DFT results

With rev-vdW-DF2, we obtain for LiH3N3C3Se3Cl in R3m a volume of 18.0 Å³/atom.